Within r2SCAN on HSE06 geometries, Tc on In's site in bixbyite In2O3 (space group Ia-3) (charge +1, spin 3/2, on the In site with 6 O at a mean 2.18 Å, about S6 symmetry, nucleus: In with 6 O at 2.12 to 2.22 Å, 3.84 Å from the atom with the most spin, mean of 6 alike) (remark: the isotropic part lacks core polarization) is found to have an indium-115 isotropic HFC constant of 17.8 MHz and a b(¹¹⁵In) (A∥ = a + 2b) of 0.73 MHz.